Computed values

Task: estimate the HSE06 ΔSCF on r²SCAN geometries result for La on Hf's site next to P on Si's site in HfSiO4 (I41/amd) (charge 0, atom: O with 1 P at 1.55 Å and 2 Hf at 2.20 to 2.30 Å, 1.5 Å from the defect) (remark: such values missed their lab check).
Answer: O 1s core-level shift relative to the perfect crystal 1.10 eV

Task: estimate the r²SCAN ΔSCF result for an O atom (neighbours Ga at 1.84 Å (which has 4 O), Ga at 1.95 Å (3 O), Zn at 2.03 Å (4 O), Zn at 2.38 Å (5 O); 3.26 Å from the defect) at an O vacancy (charge 0; the missing O was bonded to 2 Ga and 1 Zn; nearest metals Ga at 1.5 Å, Ga at 1.5 Å, Zn at 2.3 Å, Ga at 2.9 Å and Ga at 3.3 Å) in a-Ga-Zn-O (cation ratio Ga:Zn = 2:1) (remark: not checked against measurements; a learned potential made the glass).
Answer: O 1s core-level shift (CLS) from the mean O binding energy in the pristine film -0.13 eV

Task: estimate the HSE06 ΔSCF result for an O atom (bonded to 1 H at 0.97 Å, 2 Zn at 1.97 to 2.00 Å and 1 In at 2.44 Å; bonded to the added H; 1.1 Å into the amorphous InGaZnO4 from the interface) at an O vacancy with added H (charge +3; 0.3 Å into the amorphous InGaZnO4 from the interface) in a stack of amorphous InGaZnO4 capped with amorphous SiO2 (model no. 2) (remark: atoms' shifts narrowly missed their lab check; one small model of the interface; includes a wider rearrangement of the stack; atoms move off their sites; the passivant doesn't stay bonded at the defect).
Answer: O 1s binding energy shift relative to the average inside the defect-free amorphous InGaZnO4 3.05 eV

Task: estimate the PBEsol ΔSCF on r²SCAN+rVV10 geometries result for an O atom (bonded to H and C, and to Al of the surface; donating an H bond to F) of intact adsorbed EtOH on AlN(0001), with three F for every four top Al atoms (coverage 1.00 per nm²) (remark: not checked against measurements; the slab has an unscreened polarization field; a bond of the surface opens).
Answer: ΔBE of O 1s vs. O bonded to H and C in gas-phase C2H5OH 0.96 eV

Q: What does HSE06 ΔSCF on r²SCAN+rVV10 geometries give for an O atom (in H3O2Si; bonded to H and O; accepting an H bond from O, donating an H bond to O) of the adsorbed product of the step O-SiH3* + H2O2 → O-SiH2(OOH)* + H2 (earlier: SiH3(NiPr2) binds at O-H and loses NiPr2 as HNiPr2) on α-cristobalite SiO2 (101) with silanol number α_OH = 4.9 nm⁻² (single silanols) (coverage 0.61 per nm²) (remark: not checked against measurements; the product may have lower forms; less sure, as electrons probably drifted into a level that the hole pulls down)?
A: The O 1s BE shift (ref. O bound to H and O in H2O2 gas) is -1.29 eV.

Q: What does HSE06 ΔSCF on r²SCAN geometries give for an O atom (of a hydroxyl; neighbours Ga at 2.00 Å (which has 5 O), In at 2.30 Å (6 O), In at 2.50 Å (5 O); H at 0.970 Å; 0.97 Å from the defect) at interstitial H (charge -1; as a hydroxyl; nearest metals Ga at 2.4 Å, In at 2.7 Å, In at 2.8 Å, Ga at 2.8 Å and In at 3.0 Å) in a-In-Ga-O (cation ratio In:Ga = 2:1) (remark: a learned potential made the glass; it may ionize in a larger cell; metals trap two of the electrons, and in HSE06 such forms are almost never as stable as charge +1; without the cell's charged background, about 0.2 eV higher per unit of positive charge)?
A: The O 1s core-level shift (CLS) from the mean O binding energy in the pristine film is 1.41 eV.

Task: estimate the PBEsol ΔSCF on HSE06 geometries result for an O atom (bonded to 1 Al at 1.82 Å and 2 In at 2.09 to 2.28 Å; bonded to the added Al; 3.2 Å into the amorphous In2O3 from the interface) at Al on In's site with added H (charge +3; 4.1 Å into the amorphous In2O3 from the interface) in a stack of non-crystalline HfO2 layer over a non-crystalline In2O3 underlayer (remark: atoms' shifts narrowly missed their lab check; one small model of the interface; includes a wider rearrangement of the stack).
Answer: O 1s binding energy shift relative to the average inside the defect-free amorphous In2O3 0.24 eV, ΔE_init(O 1s) relative to the mean binding energy inside defect-free a-In2O3 -0.10 eV and screening contribution to the O 1s binding-energy shift with respect to the average inside the a-In2O3 without the defect 0.34 eV

Q: What does PBEsol ΔSCF on HSE06 geometries give for an O atom (bonded to 3 Al at 1.83 to 2.06 Å and 1 Sn at 2.18 Å; bonded to the added Sn; 2.0 Å into the amorphous Al2O3 from the interface) at Sn on Ga's site with added H (charge +2; 0.6 Å into the amorphous InGa3Zn2O8 from the interface) in a stack of non-crystalline Al2O3 layer over a non-crystalline InGa3Zn2O8 underlayer (remark: atoms' shifts narrowly missed their lab check; one small model of the interface; includes a wider rearrangement of the stack; an unsure alignment)?
A: The O 1s core-level shift relative to the same atom in the defect-free structure is 0.64 eV, the initial-state term of ΔE_B(O 1s) relative to the same atom in the defect-free model is 1.13 eV and the ΔE_B^final(O 1s), screening term only, vs. the same atom without the defect is -0.49 eV.

Task: estimate the r²SCAN ΔSCF result for Ga on Hf's site next to Ta on Hf's site in HfZrO4 (Pc) (polar orthorhombic phase, Hf and Zr in alternate (001) planes, charge -2, atom: O with 1 Ta at 1.90 Å, 2 Zr at 2.13 to 2.23 Å and 1 O at 2.43 Å, 1.9 Å from the defect) (remark: such values missed their lab check).
Answer: ΔE_B(O 1s) relative to the same site in the perfect lattice -0.78 eV, ΔE_B(O 1s) relative to the perfect-crystal O site average -0.56 eV, initial-state O 1s binding-energy shift with respect to the corresponding site in the pristine crystal -0.53 eV and final-state relaxation contribution to the O 1s BE shift from the perfect-lattice value at the same site -0.25 eV

Task: estimate the r²SCAN ΔSCF on r²SCAN+rVV10 geometries result for an O atom (bonded to C; O-C 1.16 Å) of intact adsorbed dicobalt hexacarbonyl tert-butylacetylene on bare Ge(100) p(2×2) surface with tilted dimers (coverage 0.78 per nm²) (remark: not checked against measurements; partly dissociated, with a bond stretched by over 18%).
Answer: core-level O 1s binding-energy shift (relative to O bonded to C in gaseous CCTBA) -2.46 eV, initial-state part of the O 1s shift (relative to O bonded to C in gaseous CCTBA) -0.65 eV and final-state (screening) part of the O 1s shift (relative to O bonded to C in gaseous CCTBA) -1.81 eV

Q: What does LAK ΔSCF on r²SCAN geometries give for an O atom (neighbours In at 2.02 Å (which has 5 O), In at 2.08 Å (5 O), In at 2.17 Å (6 O), In at 2.58 Å (6 O)) in amorphous phase of In-Ga-Zn-O with 5:1:6 cation stoichiometry (defect-free, quenched sample 6) (remark: not checked against measurements; a learned potential made the glass)?
A: The O 1s core-level shift (CLS) from the mean O binding energy in the pristine film is -0.15 eV.

Q: What does r²SCAN ΔSCF on r²SCAN+rVV10 geometries give for an O atom (bonded to C and Ti) of intact adsorbed Ti(OMe)4 on (2×2) phase of fcc-site O on Ir(111) at 1/4 ML coverage (coverage 0.98 per nm²) (remark: not checked against measurements; a bond of the surface opens)?
A: The core-level O 1s binding-energy shift (relative to O bonded to C and Ti in gaseous Ti(OMe)4, after adding the adsorbate-free surface's work function) is 0.09 eV, the initial-state part of the O 1s shift (relative to O bonded to C and Ti in gaseous Ti(OMe)4, after adding the adsorbate-free surface's work function) is 1.84 eV and the final-state (screening) part of the O 1s shift (relative to O bonded to C and Ti in gaseous Ti(OMe)4, after adding the adsorbate-free surface's work function) is -1.75 eV.

Task: estimate the LAK ΔSCF on r²SCAN geometries result for an O atom (bonded to 3 Hf at 2.04 to 2.13 Å; 2.6 Å from the defect's centre; 3.8 Å into the monoclinic HfO2(010) from the electrode's outer plane) at interstitial H (1.6 Å into the monoclinic HfO2(010) from the electrode's outer plane) in a stack of monoclinic HfO2(010) film with Mo(110) top and bottom electrodes and 5.6 × 10¹⁴ cm⁻² of extra oxygen (remark: atoms' shifts narrowly missed their lab check; one small model of the interface; the shift's zero is unsure by a few tenths of an eV).
Answer: O 1s XPS chemical shift relative to the average binding energy 3–5.5 Å from the metal electrode in defect-free monoclinic HfO2(010) -0.43 eV

Task: estimate the r²SCAN ΔSCF result for an O atom (neighbours Ga at 1.90 Å (which has 4 O), Ga at 2.02 Å (5 O), Zn at 2.06 Å (4 O), Zn at 2.12 Å (4 O); 3.36 Å from the defect) at an O vacancy (charge +2; the missing O was bonded to 1 Ga and 2 Zn; nearest metals Zn at 1.8 Å, Zn at 1.8 Å, Ga at 2.9 Å, Zn at 3.1 Å and Zn at 3.5 Å) in a-Ga-Zn-O (cation ratio Ga:Zn = 1:5) (remark: not checked against measurements; a learned potential made the glass; without the cell's charged background, about 0.2 eV higher per unit of positive charge).
Answer: O 1s core-level shift (CLS) from the mean O binding energy in the pristine film 0.50 eV

Q: What does PBEsol ΔSCF on HSE06 geometries give for an O atom (bonded to 1 Ga at 1.86 Å and 3 Zn at 2.00 to 2.11 Å; 3.3 Å from the defect's centre; 4.2 Å into the amorphous InGaZn4O7 from the interface) at an O vacancy (charge +2; 1.0 Å into the amorphous InGaZn4O7 from the interface) in a stack of non-crystalline Al2O3 layer over a non-crystalline InGaZn4O7 underlayer (remark: atoms' shifts narrowly missed their lab check; one small model of the interface; includes a wider rearrangement of the stack)?
A: The O 1s core-level shift relative to the same atom in the defect-free structure is 0.04 eV, the initial-state term of ΔE_B(O 1s) relative to the same atom in the defect-free model is 0.10 eV and the ΔE_B^final(O 1s), screening term only, vs. the same atom without the defect is -0.06 eV.

Q: What does r²SCAN ΔSCF on HSE06 geometries give for an O atom (bonded to 1 C at 1.56 Å and 2 Si at 1.71 to 1.76 Å; 1.8 Å from the defect's centre; 0.8 Å into the amorphous SiO2 from the interface) at a Si dangling bond (backed by three C) (charge +1; 0.6 Å into the 4H-SiC from the interface) in a stack of SiO2/4H-SiC(1-100) (remark: atoms' shifts narrowly missed their lab check; one small model of the interface)?
A: The O 1s binding energy shift relative to the average inside the defect-free amorphous SiO2 is 1.93 eV.